Computed values

crystal; symmetry; system; method; remark; ²⁷Al Fermi contact coupling A_iso [MHz]; axial hyperfine coupling constant b of ²⁷Al with A∥ = a + 2b [MHz]
α-alumina; -; Fe interstitial (Fe_i), charge 0, spin 1, about S6 symmetry, nucleus: Al with 6 O at 1.87 to 2.05 Å and 1 Fe at 2.13 Å, 2.13 Å from the atom with the most spin, mean of 2 alike; HSE06; the isotropic part lacks core polarization; -63.0; 0.32
wurtzite aluminum nitride; P6_3mc; interstitial N (N_i), charge +1, spin 1, about Cs symmetry, nucleus: Al with 4 N at 1.90 to 1.91 Å, 2.77 Å from the atom with the most spin; DD-PBE0 on HSE06 geometries; the isotropic part lacks core polarization; -2.27; 0.55